Calculated properties

TASK run on C on Si's site near the interface of nitrided SiO2 on the polar faces of 4H-SiC, interface 1, nitrided SiO₂ against the Si face ((0001)) of 4H-SiC, 3.2 Å into the 4H-SiC (remark: one site in one model; the same calculation in HSE06 missed its lab check) finished: (+1/0) charge transition level above the VBM of 4H-SiC = 0.34 eV, (0/-1) charge transition level above the VBM of 4H-SiC = 2.21 eV